Compound & Symmetry & System & experiment & Method & Remark & Result \\
\hline
LuYO3 & P3m1 & - & - & DFT-HSE06 & - & calculated width of the largest electronic gap close to E$_{F}$ 5.998 eV; calculated E$_{gap}$ (HOMO-LUMO) 5.998 eV \\
In3GaSe3S & P3m1 & neutral Ga vacancy, 32-atom cell & - & DFT (LDA) & - & calculated E$_{gap}$ (HOMO-LUMO) 0.000 eV \\
C40 niobium disilicide & P6$_{4}$22, no. 181 & arsenic at the silicon position, 5.56% As & - & DFT-r2SCAN & - & length of lattice vector a 4.802 Å; lattice constant c 6.588 Å; average bond length at the dopant site (14 nearest neighbors) 2.883 Å; atomic volume change ΔΩ/Ω$_{0}$ 0.561 % \\
Ti-Nb-Cu compound TiNbCu$_{2}$ & P2/m, no. 10 & - & - & DFT-PBE & - & D(E) averaged from about 0.2 eV below to about 0.2 eV above E$_{F}$ 0.809 states/eV per atom \\
Fe2P-type Pd$_{2}$Ge & - & - & - & PET-OMAD-S (machine-learned potential) & - & volume per atom 14.7 Å³ per atom \\
In4 S1 Se2 Te1 & - & free-standing 2D crystal & - & DFT-PBEsol & doubtful: it includes the strain energy of another functional's geometry & mixing energy relative to isostructural In$_{4}$Se$_{3}$S and In$_{4}$Te$_{3}$S sheets 1.300 meV/atom \\
C1 Hf2 N1 & R$\bar{3}$m, no. 166 & neutral vacant hafnium site (next to 6 C), 32-atom cell, from the pure elements & - & PET-OMAD-S (machine-learned potential) & - & E$_{form}$ 7.63 eV \\
body-centered tetragonal indium metal & - & (001) face, 4.6 Å film & In (I4/mmm): mean surface energy = 0.674 J/m² (high temperature, near melting point) & DFT-PBE & - & E$_{surf}$ 0.45 J/m2 \\
Ge4 Si3 Sn1 & P3m1, no. 156 & neutral vacant germanium site (site 4 of 4), 32-atom cell & - & DFT-PBE & - & average displacement of first-nearest-neighbor atoms away from the defect site -0.183 Å; maximum displacement of a host atom from its unrelaxed position 0.639 Å \\
zinc-blende indium monoantimonide & - & (110) face, 4.7 Å film & bulk InSb (ZnS type, F-43m): band gap = 0.17 eV (298 K) & revPBE & - & calculated bandgap energy 1.11 eV \\
Be-Pt compound Be$_{12}$Pt & I4/mmm, no. 139 & - & a = 7.237, c = 4.252 Å (ThMn12 type) & DFT-PBE & - & length of lattice vector a 7.244 Å; lattice constant c 4.184 Å \\
Ti3WSi8 & Pm & Al substituting for Si (next to 4 Si and 4 Ti), 1 in 32 & - & DFT-PBE & - & D(E) averaged from about 0.4 eV below to about 0.4 eV above E$_{F}$ 0.404 states/eV per atom \\
D022 vanadium trialuminide & I4/mmm, no. 139 & (100) face, 5.7 Å film & - & DFT-r2SCAN & - & D(E) averaged from about 0.2 eV below to about 0.2 eV above E$_{F}$ 0.545 states/eV per atom; electron spin polarization in an energy window around E$_{F}$ -31.60 %; largest on-site spin moment 1.760 Bohr magnetons \\
Hg-In compound Hg$_{2}$In & I4/mmm, no. 139 & (100) face, 9.2 Å film & - & DFT-PBEsol & - & E$_{surf}$ 0.44 J/m2 \\
GaSb & - & (110) film, about 9 Å thick, with As for the outermost Sb & - & DFT-PBE & - & ionization potential 4.54 eV \\
tungsten molybdenum nitride WMoN & I$\bar{4}$m2, no. 119 & (100) face, 6.3 Å film & - & rSCAN & - & D(E) averaged from about 0.2 eV below to about 0.2 eV above E$_{F}$ 0.562 states/eV per atom \\